DFT results

Q: What does PBEsol on r2SCAN+rVV10 geometries give for a free-standing (001) slab of polar orthorhombic (Pca21) ZrO<sub>2</sub> with 6 cation layers (polar direction c, 1×2 lateral cell, positive face capped with 2 OH⁻ and negative face with 2 H⁺, 1 Zn atoms on the Zr sublattice and 1 vacant O site per 53 Å² cell, dopants confined to the outermost cation layer of the positive-polarity face) (remark: the same calculation in r2SCAN+rVV10 missed its lab check; the doped film is only metastable; the doped film is only metastable with the dopants in the middle; includes a rearrangement of a face with the dopants in the middle)?
A: The dopant segregation energy referenced to the mid-film site, negative when segregation is favored is -0.265 eV per Zn.

Task: estimate the r2SCAN+rVV10 result for a free-standing (110) film of 6 cation layers cut from rutile (P42/mnm) SnO2 (2×1 cell, bare, doped with 1 Zn for Sn and 1 O vacancy per 43 Å² cell, dopants in the outermost cation layer) (remark: this method missed its lab check).
Answer: dopant segregation energy referenced to the mid-film site, negative when segregation is favored -1.970 eV per Zn